the reaction TiCl4(g) + 3 SiH3CH3(g) → TiSi(s) + 2 SiCl2(g) + 3 H2(g) + 3 CH4(g) by ωB97M(2) with measured sublimation enthalpies and rev-vdW-DF2's formation energy of the solid (remark: the same calculation in ωB97M-V missed its lab check) -> enthalpy of reaction at 298 K 1.72 eV
hexagonal gallium nitride, As_N–Mn_Ga center, in its lowest form at each charge by DFT-r2SCAN (remark: not checked against measurements) -> lowest principal elastic dipole moment at charge 0 (positive sign: defect expands the lattice) 12.6 eV, intermediate eigenvalue of the elastic dipole tensor in charge state 0 (positive for lattice expansion) 24.5 eV, largest eigenvalue of the defect force-dipole tensor at charge 0 (positive when the defect expands the lattice) 24.5 eV
H interstitial near the interfaces of a Hf₀.₅Zr₀.₅O₂/SiO₂/Si(001) gate stack, 0.6 Å into the amorphous SiO2 from interface 2, the first interface of SiO2 with Hf0.5Zr0.5O2, bonded to 1 O at charge +1, bonded to 1 Hf at charge -1 by HISS (remark: one site in one model; its depth differs with its charge; the same calculation in HSE06 missed its lab check) -> (+1/-1) charge transition level above the Si VBM 0.64 eV
wurtzite AlN (space group P63mc), O on N's site next to Si on Al's site, charge -1, spin 1/2, about Cs symmetry, nucleus: N with 3 Al at 1.88 to 1.91 Å and 1 Si at 1.96 Å, 1.96 Å from the atom with the most spin, mean of 2 alike by DD-PBE0 on HSE06 geometries -> ¹⁴N isotropic hyperfine coupling constant 35.1 MHz, axial part b of the ¹⁴N hyperfine interaction (A∥ = a_iso + 2b) 1.98 MHz, ¹⁴N quadrupole coupling constant e²qQ/h 1.04 MHz, N↑ − N↓ in the atom's Voronoi cell 0.053 electrons
ferroelectric orthorhombic hafnium oxide, Mg_Hf–N_O center, charge +2, spin 1/2, on the O site with 3 Hf at a mean 2.10 Å, about C1 symmetry, nucleus: Hf with 7 O at 2.08 to 2.28 Å, 3.02 Å from the atom with the most spin by DFT-HSE06 (remark: the electron may be partly the host's own; the isotropic part lacks core polarization) -> ¹⁷⁷Hf HFC principal value Aii (lowest in magnitude) 28.8 MHz, principal component of A(¹⁷⁷Hf) with the second-largest magnitude 28.9 MHz, principal component of A(¹⁷⁷Hf) with the largest absolute value 38.2 MHz
(Bi, H) co-doped rutile TiO₂ (1 Ti-site Bi and 1 interstitial H in 16 f.u.), lowest arrangement found, stress-free, space group P1, the ideal rutile cell's axes a ≤ b by DFT-PBEsol (remark: the same calculation in r2SCAN+rVV10 missed its lab check; the rutile cell can't hold a distortion that may lower it; functionals disagree on how polar it is; the cell is polar, so this may be a frozen ferroelectric's response; undoped rutile TiO2 comes out much too soft) -> a-axis soft-mode frequency 34 cm⁻¹, soft TO mode frequency for E ∥ b 34 cm⁻¹, soft-mode frequency (E ∥ c) 34 cm⁻¹, soft-mode fraction of the ionic dielectric constant along a 0.16, fraction of the b-axis ionic permittivity due to the soft mode 0.31, fraction of the c-axis ionic permittivity due to the soft mode 0.15
monoclinic gallium oxide, Fe_Ga–Mg_Ga center, in its lowest form at each charge by DFT-HSE06 (remark: the supercell may bias an open shell's anisotropy; not checked against measurements) -> strain derivative of the formation energy in charge state 0 under tensile biaxial strain in the (001) plane -38 meV/%, strain derivative of the defect formation energy under uniaxial tension along [100], charge state 0 -44 meV/%
NbB₂ (niobium diboride) (space group P6/mmm), interstitial H (Hᵢ) diffusion, at the highest saddle for diffusion in three dimensions, H next to 2 B by DFT-r2SCAN (remark: the real crystal is probably full of vacancies, unlike this ideal one; rough, from a coarse k-mesh) -> relaxation volume ΔV_rel 4.1 Å^3
luzonite-type AlAs₄Ga₃, Naᵢ center, an ordered alloy by r²SCAN with HSE06 band edges + a hydrogenic model with r²SCAN's band mass (remark: a lower state may be missing) -> (+/0) charge transition level above the VBM 1.66 eV, (+/0) charge transition level below the CBM 0.01 eV
Si–H bond oxidation in SiH(OH)₂-H by aqueous HO₂⁻, 3 further explicit waters, etchant at 1 mol/L, multistep oxidation by ωB97M-V/C-PCM//B3LYP-D4 (remark: this method missed its lab check; probably too high, as this functional overestimates saddles with a long O-O bond) -> Gibbs free energy of activation ΔG‡ at 25 °C for the greatest climb from the reactants or any previously reached minimum 62.8 kJ mol⁻¹, log10 of the pseudo-first-order Eyring rate constant per bond in s⁻¹ at 25 °C and 1 mol/L etchant 1.8
monoclinic zirconia, Nb_Zr center, charge -1, spin 1, about C1 symmetry, nucleus: Zr with 7 O at 2.05 to 2.29 Å, 3.43 Å from the atom with the most spin by r²SCAN on HSE06 geometries -> N↑ − N↓ in the atom's Voronoi cell 0.018 electrons
the reaction SiClI2* → SiI2* + Cl* on Si-terminated HfSi(210) (axes b < c < a) by optB88-vdW//rev-vdW-DF2 (remark: not checked against measurements) -> energy change of the surface reaction, each species adsorbed on its own -0.47 eV